silicon (Si), substitutional rhenium, charge +1, spin 1, about Td symmetry, nucleus: Si with 4 Si at 2.35 to 2.37 Å, 3.88 Å from the atom with the most spin, mean of 12 alike by hybrid DFT (HSE06) (remark: a mean over unlike nuclei or directions; the isotropic part lacks core polarization) → eigenvalue of A(²⁹Si) closest to zero -11.2 MHz, ²⁹Si hyperfine parameter A2 (principal values ordered by magnitude) -11.3 MHz, largest-magnitude principal component of A(²⁹Si) -16.1 MHz